Calculated properties

1. LaY2Ni4Al2 (C2/m): r2SCAN electric field gradient Vzz at La -9.45 ×10²¹ V/m², (Vxx − Vyy)/Vzz at the La site 0.30, abs(CQ) for La 47.1 MHz, highest pure quadrupole resonance frequency of lanthanum 10.0 MHz, electric field gradient Vzz at Y 4.76 ×10²¹ V/m², (Vxx − Vyy)/Vzz at the Y site 0.69